La2NiAl4Ge2 (space group I4/mmm), (100) surface, 8.5 Å film by HSE (remark: doubtful: it includes the strain energy of another functional's geometry) → specific surface energy 1.10 J m⁻²
SrRhBi (space group P21/m), (010) surface, 9.0 Å film by SG4 (remark: doubtful: it includes the strain energy of another functional's geometry) → specific surface energy 0.90 J m⁻²
ordered Ga2Se1.5Te1.5 (space group Cm), (010) face, film thickness 6.1 Å by GGA-PBEsol → specific surface energy 0.39 J m⁻²
CuRu (space group P-6m2), (11-20) face, film thickness 3.9 Å by SOGGA (remark: doubtful: it includes the strain energy of another functional's geometry) → specific surface energy 2.65 J m⁻²
Mo8NbTa2 (space group C2/m), (001) face, film thickness 13.7 Å by HSE12s (remark: doubtful: it includes the strain energy of another functional's geometry) → specific surface energy 3.62 J m⁻²
Ga4CoSc5 (space group P4/mmm), (110) face, film thickness 4.5 Å by GGA-PBEsol → specific surface energy 1.36 J m⁻²
BiAsS3 (space group Pnma), (001) face, film thickness 19.5 Å by r²SCAN → specific surface energy 0.16 J m⁻²
SnGaBa2As (space group P2_1/m), (010) face, film thickness 9.2 Å by WC (remark: doubtful: it includes the strain energy of another functional's geometry) → specific surface energy 0.73 J m⁻²